Simulation summary

Q: What does HSE06 give for a thin (100)-oriented layer of InNi2Lu2 (thickness ≈ 7 Å, La substituted for the outermost Lu)?
A: The average DOS within approximately ±0.2 eV of the Fermi level is 0.425 states/eV per atom.

Q: What does r²SCAN+SOC give for the (10-10) surface of Sc3RuRh2Ga3 (space group P-62m) (6.3 Å film)?
A: The average DOS within approximately ±0.2 eV of the Fermi level is 0.604 states/eV per atom.

Q: What does r2SCAN give for an orthorhombic PdRu5Zr6(001) slab (space group Immm, No. 71) (20.7 Å thin film)?
A: The average DOS within approximately ±0.2 eV of the Fermi level is 0.634 states/eV per atom.

Task: estimate the optB86b-vdW result for a tetragonal TcRb2Cl2Br4(101) slab (space group I4/mmm, No. 139) (17.5 Å thin film).
Answer: average DOS within approximately ±0.2 eV of the Fermi level 1.417 states/eV per atom

Q: What does LDA give for Ti3Ru2 (space group P4/mmm)?
A: The average DOS within approximately ±0.2 eV of the Fermi level is 0.618 states/eV per atom.

Q: What does PBEsol give for tetragonal Cu8Sb (space group I4/mmm, No. 139)?
A: The average DOS within approximately ±0.2 eV of the Fermi level is 0.342 states/eV per atom, the Voigt–Reuss–Hill shear modulus is 42.04 GPa, the Young's modulus E in the Hill approximation is 115.2 GPa, the elastic tensor component C11 is 220.1 GPa, the elastic tensor component C12 is 89.68 GPa and the elastic tensor component C13 is 130.1 GPa.

Q: What does WC give for a thin (10-11)-oriented layer of Ga3Ag3Mg (≈13-Å-thick layer with the outermost Ag substituted by Zn, indices in the ordered crystal's lattice basis) (remark: doubtful)?
A: The average DOS within approximately ±0.2 eV of the Fermi level is 0.347 states/eV per atom.

Q: What does PBEsol give for a rhombohedral Al4PtRu3(11-20) slab (space group R-3m, No. 166) (6.3 Å thin film)?
A: The average DOS within approximately ±0.2 eV of the Fermi level is 0.809 states/eV per atom.

Q: What does PBEsol give for a thin (11-20)-oriented layer of Cu2YLaSi2 (≈8-Å-thick layer with the outermost Cu substituted by Au, indices in the ordered crystal's lattice basis)?
A: The average DOS within approximately ±0.2 eV of the Fermi level is 0.542 states/eV per atom.

Q: What does HSE06 give for a monoclinic HfY5N6(010) slab (space group C2/m, No. 12) (10.1 Å thin film)?
A: The average DOS within approximately ±0.2 eV of the Fermi level is 0.212 states/eV per atom.

Task: estimate the optB88-vdW result for a hexagonal GaRuMg2(10-10) slab (space group P6_3/mmc, No. 194) (3.7 Å thin film).
Answer: average DOS within approximately ±0.2 eV of the Fermi level 0.411 states/eV per atom

Q: What does PBEsol give for a monoclinic ZnRu2La6(010) slab (space group C2/m, No. 12) (5.2 Å thin film)?
A: The average DOS within approximately ±0.2 eV of the Fermi level is 1.067 states/eV per atom.

Q: What does HSE06 give for a MnP-type iron arsenide(001) slab (space group Pnma, No. 62) (5.9 Å thin film) (remark: not the ground state)?
A: The average DOS within approximately ±0.2 eV of the Fermi level is 0.189 states/eV per atom, the spin polarisation near the Fermi level is -22.19 % and the max. atomic spin moment m_s is 2.948 Bohr magnetons.

Q: What does LDA give for a tetragonal CrMo3(110) slab (space group P4/mmm, No. 123) (8.7 Å thin film)?
A: The average DOS within approximately ±0.2 eV of the Fermi level is 1.019 states/eV per atom.

Q: What does r2SCAN give for a tetragonal ZnRu5Nb4(101) slab (space group P4/mmm, No. 123) (12.3 Å thin film)?
A: The average DOS within approximately ±0.2 eV of the Fermi level is 0.524 states/eV per atom.

Q: What does PBEsol give for the (11-20) surface of SrCaSi4 (space group P-3m1) (7.8 Å film)?
A: The average DOS within approximately ±0.2 eV of the Fermi level is 0.365 states/eV per atom.

Q: What does LDA give for the (101) surface of PdAuAl4 (space group P4/mmm) (6.9 Å film)?
A: The average DOS within approximately ±0.2 eV of the Fermi level is 0.544 states/eV per atom.

Q: What does PBEsol give for a tetragonal Cr5Mo4(110) slab (space group I4/mmm, No. 139) (12.6 Å thin film)?
A: The average DOS within approximately ±0.2 eV of the Fermi level is 0.899 states/eV per atom.

Q: What does r²SCAN+D3(BJ)-ATM give for Ag3SiTe4 (space group I-42m)?
A: The average DOS within approximately ±0.2 eV of the Fermi level is 0.642 states/eV per atom.

Q: What does r2SCAN give for a tetragonal Ru4MnV5(110) slab (space group P4/mmm, No. 123) (8.3 Å thin film)?
A: The average DOS within approximately ±0.2 eV of the Fermi level is 0.859 states/eV per atom.

Task: estimate the r2SCAN result for a thin (100)-oriented layer of AlMo (thickness ≈ 8 Å, Ti substituted for the outermost Al).
Answer: average DOS within approximately ±0.2 eV of the Fermi level 0.759 states/eV per atom

Task: estimate the PBEsol result for an orthorhombic Cu5IrZr6(010) slab (space group Cmmm, No. 65) (20.4 Å thin film).
Answer: average DOS within approximately ±0.2 eV of the Fermi level 0.993 states/eV per atom

Q: What does PBEsol give for the (010) surface of NbVC (space group C2/m) (6.0 Å film)?
A: The average DOS within approximately ±0.2 eV of the Fermi level is 0.848 states/eV per atom.

Q: What does r2SCAN give for a tetragonal AlCu2Co2(001) slab (space group I4/mmm, No. 139) (7.1 Å thin film)?
A: The average DOS within approximately ±0.2 eV of the Fermi level is 0.387 states/eV per atom, the spin polarisation near the Fermi level is -33.12 % and the max. atomic spin moment m_s is 1.497 Bohr magnetons.